Simulation summary

formula	symmetry	method	result
Cd3(SeO3)2(SeO4)	P21	r²SCAN	elastic constant (C46) 0.5 GPa
C₁₇H₁₃AgClN₃O₄S	P-1	r2SCAN+rVV10	elastic constant (C44) 9.4 GPa; elastic constant (C55) 16.4 GPa; elastic constant (C66) 6.2 GPa; elastic constant (C14) 4.5 GPa; elastic constant (C15) -7.0 GPa; elastic constant (C16) -3.6 GPa